Calculated properties

1. MnWF₆ (No. 148), +1.6% (0001) biaxial strain: PBE density of states N(E) averaged over approximately E_F ± 0.2 eV 0.816 states/eV per atom, near-E_F spin polarization -100 %, maximum spin magnetic moment on a single atom 4.518 μB
2. La₂MnCoSi₂ (No. 115): SevenNet-0 (machine-learned potential) (remark: without LO-TO splitting) highest Γ-point phonon frequency 364 1/cm
3. Ti₂WMoSi₄ (No. 25), -1.5% (001) biaxial strain: PBEsol mean atomic volume 14 Å3/atom
4. HfTi₃O₈ (No. 8), 20 GPa: GFN1-xTB (tight binding) (remark: doubtful) calculated minimum direct band gap 1.890 eV
5. wurtzite GeC (P63mc), started as wurtzite: revTPSS (remark: doubtful: it includes the strain energy of another functional's geometry) ΔE_f 0.3 eV per atom
6. TiIr₄Al (No. 216): r2SCAN+rVV10 calculated bandgap 0.0 eV
7. barium indium tantalate (No. 123): r2SCAN (remark: doubtful) electron band mass 0.48 m_0
8. Cu2InAlSe4 (I-4): SevenNet-l3i5 (machine-learned potential) mean atomic volume 24 Å3/atom
9. HfZrSi₃ (No. 9), (001) in-plane biaxial strain of -3.6%, no out-of-plane cell relaxation: PET-OMat-S (machine-learned potential) strain energy 41.33 meV per atom, mean in-plane stress σ_∥ (positive = tensile) -12.16 GPa
10. Pt2Ni2GeSi3 (Pm), +1% biaxial strain in the (010) plane: PBE cell parameter a 5.471 Å, b 3.488 Å, cell length c 6.000 Å, theoretical density 9.636 g/cm3, average nearest-neighbor distance 2.359 Å, minimum distance from Si to its nearest neighbors 2.285 Å
11. WV₃C₄ (No. 164): GFN1-xTB (tight binding) min. optical phonon freq. at Γ (imag. as negative) 90.08 1/cm
12. BaCaTi₂O₆ (No. 225), +1.5% (111) biaxial strain: PBEsol strain energy 6.080 meV per atom, mean in-plane stress σ_∥ (positive = tensile) 5.411 GPa
13. In2GaAlO6 (P-6m2), -1.6% uniaxial strain along [0001]: PBE min. optical phonon freq. at Γ (imag. as negative) 86.97 1/cm, mean electronic dielectric constant ε_∞ 4.263, static refractive index n(0) averaged over directions 2.065
14. B2 TiRu (Pm-3m): LDA density of states N(E) averaged over approximately E_F ± 0.2 eV 0.279 states/eV per atom
15. Sr₂HfRuO₆ (No. 87), (001) in-plane biaxial strain of +2%, no out-of-plane cell relaxation: r2SCAN calculated bandgap 0.0 eV
16. Ni₄GeSi (No. 187): PW91 mean atomic volume 12 Å3/atom